IrSb2 in P21/c / HSE06 (remark: doubtful: it includes the strain energy of another functional's geometry) / enthalpy of formation -0.57 eV per atom